lanthanum platinum borocarbide in I4/mmm, tetragonal, P_C defect, 1/5 substitution
functional: HSE06
substitution energy E_sub: 0.69 eV

AlInPSb in P3m1, trigonal, neutral Vac_In defect, supercell of 36 atoms
functional: vdW-DF3-opt1
mean density of states in a window of roughly ±0.4 eV centred on EF: 0.190 states/eV per atom

InPu2Rh2 (100) in P4/mbm, tetragonal, d_slab = 11.1 Å
functional: PBEsol
surface energy γ: 1.52 J m-2

Ta4CuGa in P4/mcc, Ti substituting for Ta, 1 in 16
functional: PBEsol
mean density of states in a window of roughly ±0.4 eV centred on EF: 0.738 states/eV per atom

B20 PtAl in P213
functional: HSE06
mean density of states in a window of roughly ±0.4 eV centred on EF: 0.195 states/eV per atom

B4Ti3 in C2/m, monoclinic, S_B defect (9-fold site), 1/20 substitution
functional: r2SCAN
lattice parameter a: 4.473 angstrom
b: 13.76 angstrom
unit-cell parameter c: 3.049 angstrom
average of the 2 shortest interatomic distances from the doping site: 1.997 angstrom
relative variation of the volume per atom: 1.291 %

Al5CoFe4 in P4/mmm, tetragonal, neutral O_i defect, 40 atoms per supercell, pure elements as reference
functional: PBEsol
defect formation energy: -0.87 eV

Br2ITi in Ama2, orthorhombic
functional: r²SCAN+D3(BJ)
ΔEf: -1.48 eV atom⁻¹